First-principles data

* Ge(110), with one H on each top Ge atom, after adsorbing 8.8 O per nm², 1.36 nm² cell: r2SCAN+rVV10 (remark: this method missed its lab check on level shifts) HOMO level of the slab's upper half relative to vacuum -5.85 eV, E_LUMO − E_vac for the upper half of the slab -4.84 eV
* I/Si(111), coverage 3.9 I nm⁻², adsorbed on the clean 2×2 adatom/rest-atom reconstruction, 1.53 nm² surface cell: r2SCAN+rVV10 (remark: a rebuilt layer, which a real surface needn't reach; this method missed its lab check on level shifts) HOMO level of the slab's upper half relative to vacuum -5.43 eV, E_LUMO − E_vac for the upper half of the slab -4.24 eV